Computed values

NaInBi (P4/nmm) by r2SCAN+rVV10, for the best-conducting or the mean polarisation (remark: above a zero of ε1 at 1.18 eV that is too damped to count) -> lowest plasmon energy (best-conducting or mean polarization) 10.74 eV
hexagonal SrMg3Ag2 (P6/mmm) by r2SCAN, for the best-conducting or the mean polarisation -> lowest plasmon energy (best-conducting or mean polarization) 9.12 eV
tetragonal Zn15Al4O20 (I-4) by r2SCAN, for the best-conducting or the mean polarisation -> lowest plasmon energy (best-conducting or mean polarization) 1.59 eV
orthorhombic Sr21La6O26 (Immm) by r2SCAN, for the best-conducting or the mean polarisation -> lowest plasmon energy (best-conducting or mean polarization) 1.67 eV
Ca4HoAl15 (R-3m), wavelength: 532, thickness: 10 by PBEsol, for the best-conducting or the mean polarisation (remark: above a zero of ε1 at 0.97 eV that is too damped to count) -> lowest plasmon energy (best-conducting or mean polarization) 13.87 eV
rhombohedral Ba3La2Ge2S4 (R-3m) by r2SCAN+rVV10, for the best-conducting or the mean polarisation (remark: above a zero of ε1 at 1.18 eV that is too damped to count) -> lowest plasmon energy (best-conducting or mean polarization) 11.90 eV
orthorhombic Mo4C15O4N3Cl8 (Amm2), wavelength: 633, thickness: 10 by r2SCAN, for the best-conducting or the mean polarisation -> lowest plasmon energy (best-conducting or mean polarization) 2.83 eV
Sc7Se8 (Fm-3m) by r2SCAN, for the best-conducting or the mean polarisation -> lowest plasmon energy (best-conducting or mean polarization) 1.90 eV
rhombohedral Y6SbS6 (R-3) by r2SCAN, for the best-conducting or the mean polarisation -> lowest plasmon energy (best-conducting or mean polarization) 1.77 eV
cubic LiY3O3N (Pm-3m) by r2SCAN, for the best-conducting or the mean polarisation -> lowest plasmon energy (best-conducting or mean polarization) 1.92 eV
tetragonal Y5Sn2Se5 (I4/mmm) by r2SCAN, for the best-conducting or the mean polarisation (remark: above a zero of ε1 at 2.04 eV that is too damped to count) -> lowest plasmon energy (best-conducting or mean polarization) 16.17 eV
orthorhombic Y2Te7 (Cmcm) by r2SCAN, for the best-conducting or the mean polarisation (remark: above a zero of ε1 at 2.65 eV that is too damped to count) -> lowest plasmon energy (best-conducting or mean polarization) 16.52 eV